formula; system; method; remark; binding energy per atom relative to isolated adatoms (positive = bound) [eV]; E_(N−1) + E_1 − E_N (adsorbed clusters and isolated adatom) [eV]; ΔE per atom relative to bulk metal [eV]; E_b = (E_slab + n E_atom − E_cluster/slab)/n [eV]
Mo ad-cluster of 3 atoms on Ag(111); lowest total energy among the structures sampled, no cluster-surface reaction; PBEsol; the same calculation in r2SCAN+rVV10 missed its lab check; 2.19; 2.82; 2.69; 4.43